First-principles data

compound; symmetry; case; method; remark; substitution energy [eV]
ordered GaAs0.8Sb0.2; Cm; Al_{Ga} defect (site 2 of 5), 1 in every 15 substituted; vdW-DF; doubtful: it includes the strain energy of another functional's geometry; -0.52
V3Mo; Fm-3m; Nb_{Mo} defect, 1 in every 8 substituted; r2SCAN+D3(BJ); -; 0.55
Y3Sb2Se; P-3m1; I_{Se} defect, 1 in every 4 substituted; PET-MAD-S 1.6 (machine-learned potential); -; 2.17
LaTa2N4; Cmcm; Lu_{La} defect, 1 in every 6 substituted; HSE06; -; -0.34
L12 PtCu3; -; Y_{Pt} defect, 1 in every 8 substituted; PET-OMat-S (machine-learned potential); -; 0.61
ordered Cs0.5Rb0.5CdSb; P4mm; Te_{Sb} defect (site 1 of 2), 1 in every 8 substituted; PET-MAD-S 1.6 (machine-learned potential); -; -0.98
YMn2B2; I4/mmm; Al substituting for B, 1 in 10; HSE06; doubtful: the cell isn't fully relaxed; 0.22
L12 AuCu3; Pm-3m; Ca substituting for Cu, 1 in 24; PET-OMat-S (machine-learned potential); -; -0.02
La9Ru4In5; I4/mmm; Mg_{In} defect (8-fold site), 1 in every 10 substituted; PBEsol; -; 1.10
Hf2PdCu2; P4/mbm; Ni_{Pd} defect, 1 in every 6 substituted; r2SCAN+rVV10; -; 1.08
HgZn2Se3; Cc; Au_{Hg} defect, 1 in every 6 substituted; PET-OMat-S (machine-learned potential); -; 0.78
BaHBr2; P2/m; Eu_{Ba} defect (10-fold site), 1 in every 8 substituted; r2SCAN; -; 0.76
Y2ScZn; P4mm; Lu_{Y} defect (next to 1 Sc, 8 Y and 4 Zn), 1 in every 16 substituted; r2SCAN+SOC; doubtful: it includes the strain energy of another functional's geometry; 0.02
ordered CdS0.6Se0.4; Immm; P_{S} defect (site 1 of 2), 1 in every 9 substituted; LDA; doubtful: it includes the strain energy of another functional's geometry; 2.15
GaBNP; Pmc2_1; Ge_{B} defect, 1 in every 8 substituted; AM05; doubtful: it includes the strain energy of another functional's geometry; 1.89
MoCo3Si5; I-4m2; Ru_{Co} defect (next to 8 Si), 1 in every 12 substituted; N12; -; 0.87
RhCo8S8; I4/mmm; Fe_{Co} defect, 1 in every 16 substituted; r2SCAN; -; 0.44
La9Al3O2; P-3m1; C substituting for O, 1 in 4; r2SCAN; -; 5.04
Zr5GaSn3; P6_3/mcm; Ti_{Zr} defect (8-fold site), 1 in every 20 substituted; PBEsol; -; 0.41
Ti2GaN MAX phase; -; Ag_{Ti} defect, 1 in every 16 substituted; LDA; doubtful: it includes the strain energy of another functional's geometry; 3.73
indium vanadate; Cmcm; Ir_{In} defect, 1 in every 6 substituted; r2SCAN; -; 3.15
Na2LiTlCl6; R3; Ag_{Na} defect (site 1 of 2), 1 in every 6 substituted; r2SCAN; -; 2.93
La4RhGa3; Pmm2; Sc substituting for La (next to 7 Ga), 1 in 16; PET-OMat-S (machine-learned potential); -; 0.35
YCu2Al3; P6/mmm; Ca_{Y} defect, 1 in every 6 substituted; SG4; doubtful: it includes the strain energy of another functional's geometry; 0.71